Simulation summary

PET-OMAD-S (machine-learned potential) gives InB4P4Sb (R3m) a V/N of 15.2 Å³/atom.

PBEsol gives Zn4SnSe5 (I4/mmm) a V/N of 20.0 Å³/atom.

LDA predicts that WMo3Te8 (Imm2) (-1.6% strain applied along the [100] axis) (remark: doubtful) has an orientationally averaged effective hole mass (harmonic average) of 1.502 mₑ.

PBEsol predicts that Ga3InCo4La2 (P-4m2) (+0.5% strain applied along the [001] axis) has a DOS near EF (about ±0.2 eV) of 0.639 states/eV per atom, an elastic strain energy of 0.094 meV per atom and a uniaxial tensile stress (negative in compression) of 0.493 GPa.

PBEsol gives Zn2Ni4Ti3Hf3 (I4mm) (ordered I4mm structure with 44% unlike-atom pairs) a V/N of 14.9 Å³/atom.

BEEF-vdW predicts that Mo3Ta5 (P4/mmm) has a calculated band gap of 0.00 eV.

AM05 gives SnNi2Co2U (Imm2) (remark: doubtful: the average over energy may be far from the value at the Fermi level itself, and can even change the other way) a DOS near EF (about ±0.2 eV) of 1.178 states/eV per atom.

WC gives fluorite AmO2 a magnetization M of 1.67 Bohr magnetons per atom.